First-principles data

Compound, Space group, System, Functional, Remark, Result
TiMnO₄, #14, "V_O (q = 0) defect (next to 1 Mn and 2 Ti), 36-atom supercell, referenced to the pure elements", r2SCAN+rVV10, doubtful: it includes the strain energy of another functional's geometry, E_f 3.88 eV
Sc₂Pd₃Al (101̄0), #164, 11.7 Å thick, r2SCAN meta-GGA, -, mean density of states in a window of roughly ±0.2 eV centred on E_F 0.606 states/eV per atom
Sr₂Pd₄CuGa₃, #115, -, DFT (PBEsol), -, bulk modulus 88 GPa
WTiMo₂S₈, #44, -, rVV10, -, mean density of states in a window of roughly ±0.4 eV centred on E_F 0.306 states/eV per atom